DFT results

1. hydroxylated monoclinic ZrO2(-111), with 4.5 bridging OH per nm², carrying the product of O-H* + Ru(tmm)(CO)3 → O-Ru(CO)3(tmm·H)*, reaction Ru(CO)3(tmm·H)* + H2 → Ru(CO)2(tmm·H)(H2)* + CO, in-plane cell area 1.33 nm²: r2SCAN+rVV10 d(Ru–H) of the new bond in the product 1.83 Å
2. methylated amorphous SiO2 (a model of SiOCH), with 2.8 Si-CH3 and 1.4 OH per nm², carrying the product of O-H* + Ru(PhEt)(Et-chd) → O-Ru(PhEt)(Et-chd·H)*, reaction Ru(PhEt)(Et-chd·H)* + H2 → RuH(PhEt)* + Et-chd·H2, in-plane cell area 1.45 nm²: r2SCAN+rVV10 (remark: one patch of a glass that a learned potential made; the slab may have a lower form) d(Ru–H) of the new bond in the product 1.60 Å
3. a-Al2O3 (7.2 OH/nm²) after the reaction O-H* + Ru(tmm)(CO)3 → O-Ru(CO)3(tmm·H)*, reaction Ru(CO)3(tmm·H)* + H2 → Ru(CO)2(tmm·H)(H2)* + CO, in-plane cell area 1.11 nm²: r2SCAN+rVV10 (remark: one patch of a glass that a learned potential made; the precursor's own reaction is doubtful; the slab has a lower form) d(Ru–H) of the new bond in the product 1.78 Å
4. β-Si3N4(0001) with 6.0 OH and 6.0 NH per nm², carrying the product of O-H* + Ru(tmm)(CO)3 → O-Ru(CO)3(tmm·H)*, reaction Ru(CO)3(tmm·H)* + H2 → RuH(CO)3* + tmm·H2, in-plane cell area 1.50 nm²: r2SCAN+rVV10 (remark: the slab has a lower form) d(Ru–H) of the new bond in the product 1.62 Å
5. a-TiO2 (4.1 OH/nm²) after the reaction O-H* + Ru(tmm)(CO)3 → O-Ru(CO)3(tmm·H)*, reaction Ru(CO)3(tmm·H)* + H2 → RuH(CO)3* + tmm·H2, in-plane cell area 1.46 nm²: r2SCAN+rVV10 (remark: one patch of a glass that a learned potential made) d(Ru–H) of the new bond in the product 1.62 Å